DFT results

Q: What does SevenNet-l3i5 (machine-learned potential) give for lanthanum platinum gallium germanide (La2Pt2Ga3Ge3) [#5]?
A: The incompressibility is 94 GPa.

Task: estimate the PET-OMat-S (machine-learned potential) result for Hf4FePt intermetallic [#124].
Answer: incompressibility 137 GPa

Task: estimate the vdW-DF-cx result for CdIn2SiAs4 [I-42m].
Answer: incompressibility 56 GPa

Q: What does PET-OMAD-S (machine-learned potential) give for HfSiGe5C7 [#8]?
A: The incompressibility is 174 GPa.

Task: estimate the DFT-PBEsol result for ordered Cd0.5Hg0.5S0.5Se0.5 [#156].
Answer: incompressibility 55 GPa

Q: What does DFT-HSE06 give for titanium tantalum tungsten nitride (TiTa2WN4) [#156]?
A: The incompressibility is 357 GPa.

Q: What does DFT (LDA) give for BSi2P [#122]?
A: The incompressibility is 124 GPa.

Task: estimate the PET-OMat-S (machine-learned potential) result for In3Al3NP5 [#156].
Answer: incompressibility 76 GPa

Q: What does PET-OMAD-S (machine-learned potential) give for In5AlAs2P2Sb2 [#6]?
A: The incompressibility is 53 GPa.

Q: What does DFT-PBEsol give for HfPtGa6 intermetallic [#166]?
A: The incompressibility is 98 GPa.

Q: What does DFT-PBEsol give for CrCoNi2 intermetallic [#123] (remark: doubtful)?
A: The incompressibility is 229 GPa.

Task: estimate the MACE-MPA-0 (machine-learned potential) result for ordered Hf2.5Zr0.5O [#5].
Answer: incompressibility 171 GPa

Q: What does PET-OMat-S (machine-learned potential) give for rubidium silver arsenide (Rb5AgAs2) [#166]?
A: The incompressibility is 14 GPa.

Task: estimate the PET-OMAD-S (machine-learned potential) result for Nb3Ag intermetallic [#225].
Answer: incompressibility 167 GPa

Q: What does PET-OMat-S (machine-learned potential) give for MoNi5 [Cmmm]?
A: The incompressibility is 211 GPa.

Task: estimate the PET-OMat-S (machine-learned potential) result for InAgCu6Ni4Sn4 [#12].
Answer: incompressibility 97 GPa

Q: What does DFT-PBEsol give for lanthanum iron platinum boride (LaFePtB2) [#22] (remark: doubtful: it relaxed to a cell whose proportions differ from the given one's by over 8%)?
A: The incompressibility is 139 GPa.

Task: estimate the r2SCAN+D3(BJ) result for Br4I3Cl [#44].
Answer: incompressibility 10 GPa

Task: estimate the DFT-PBEsol result for CoAu2CuSn4 [P3m1].
Answer: incompressibility 104 GPa

Task: estimate the DFT-PBEsol result for Ca3ZnAl3Sn2 [P-62m].
Answer: incompressibility 55 GPa

Task: estimate the PET-OMAD-S (machine-learned potential) result for Y2PtAg intermetallic [#123].
Answer: incompressibility 87 GPa

Q: What does PET-OMat-S (machine-learned potential) give for MgTaNi2 intermetallic [#123]?
A: The incompressibility is 102 GPa.

Q: What does PET-MAD-S 1.6 (machine-learned potential) give for SrCa2Au [Pnma]?
A: The incompressibility is 23 GPa.

Task: estimate the MACE-MPA-0 (machine-learned potential) result for calcium cobalt nickel oxide (Ca4Co3NiO4) [#69].
Answer: incompressibility 80 GPa